| crystal | case | method | remark | result |
|---|---|---|---|---|
| oxygen vacancy in amorphous indium–hafnium–zinc oxide (In:Hf:Zn atomic ratio 3:1:2) | E_F = E_CBM, μ = ½E(O₂) | DFT (r2SCAN) | a learned potential made the glass; not checked against measurements | root-mean-square deviation of the formation energy from its site average, charge +2 0.58 eV |
| O at an interstitial site in low-density amorphous InGaZnO₄, ρ = 4.75 g cm⁻³ | E_F = E_CBM, μ = ½E(O₂) | DD-PBE0 | a learned potential made the glass; not checked against measurements, and a related check on crystals missed | root-mean-square deviation of the formation energy from its site average, charge -2 0.38 eV |
| V_O defect in amorphous In-Nb oxide, In/Nb = 5/1 | E_F = E_CBM, μ = ½E(O₂) | HSE06 (relaxed in HSE06) | a learned potential made the glass; not checked against measurements; single trapped electrons weren't searched, and may be lower in hybrids | root-mean-square deviation of the formation energy from its site average, charge +2 0.42 eV |
| interstitial H in amorphous In-W oxide (In:W = 14:1) | Fermi level at the conduction band minimum, against ½H2 | HSE06 (relaxed in HSE06) | a learned potential made the glass; not checked against measurements; single trapped electrons weren't searched, and may be lower in hybrids | root-mean-square deviation of the formation energy from its site average, charge +1 0.23 eV; width (standard deviation) of the distribution of formation energies over sites for charge -1 (hydride centers only at -1) 0.23 eV |
| oxygen vacancy in amorphous indium–gallium–magnesium oxide (In:Ga:Mg atomic ratio 1:1:1) | E_F = E_CBM, μ = ½E(O₂) | HSE06 (relaxed in HSE06) | a learned potential made the glass; not checked against measurements | root-mean-square deviation of the formation energy from its site average, charge +2 0.59 eV |
| F on O's site in amorphous Ga-Zn oxide (Ga:Zn = 2:1) | Fermi level at the conduction band minimum, against ½F2 and ½O2 | DD-PBE0 | a learned potential made the glass; not checked against measurements | root-mean-square deviation of the formation energy from its site average, charge +1 0.42 eV; root-mean-square deviation of the formation energy from its site average, charge -1 0.57 eV |
| V_O defect in amorphous Ga-Sn oxide, Ga/Sn = 1/1 | E_F = E_CBM, μ = ½E(O₂) | DD-PBE0 | a learned potential made the glass; not checked against measurements; some of its traps are shallow in r2SCAN, and may ionise in a larger cell; at some sites another trap is over 1 eV lower | root-mean-square deviation of the formation energy from its site average, charge 0 0.57 eV |
| interstitial hydrogen in amorphous tin zinc oxide (Sn:Zn = 1:2) | E_F = E_CBM, μ = ½E(H₂) | DD-PBE0 | a learned potential made the glass; not checked against measurements | root-mean-square deviation of the formation energy from its site average, charge +1 0.22 eV |
| interstitial chlorine in amorphous gallium zinc oxide (Ga:Zn = 1:5) | E_F = E_CBM, μ = ½E(Cl₂) | HISS | a learned potential made the glass; not checked against measurements | root-mean-square deviation of the formation energy from its site average, charge -1 0.48 eV |
| an O vacancy in amorphous Ga-Sn-Zn oxide (Ga:Sn:Zn = 1:2:4) | Fermi level at the conduction band minimum, against ½O2 | HISS | a learned potential made the glass; not checked against measurements | root-mean-square deviation of the formation energy from its site average, charge +2 0.92 eV |
| amorphous gallium zinc oxide (5:1 Ga:Zn) with one O replaced by F | E_F at the CBM, chemical potentials referenced to ½F₂ and ½O₂ | DFT (r2SCAN) | a learned potential made the glass; not checked against measurements | root-mean-square deviation of the formation energy from its site average, charge +1 0.39 eV; root-mean-square deviation of the formation energy from its site average, charge -1 0.42 eV |
| O vacancy holding one H in amorphous In-Ta oxide (In:Ta = 5:1) | E_F at the CBM, chemical potentials referenced to ½O₂ and ½H₂ | DD-PBE0 | a learned potential made the glass; not checked against measurements; single trapped electrons weren't searched, and may be lower in hybrids | root-mean-square deviation of the formation energy from its site average, charge +1 0.52 eV |